{"formula": "Ti2Ta2Mo", "sg": "P-1", "xc": "HSE12s", "calculated band gap [eV]": 0.00}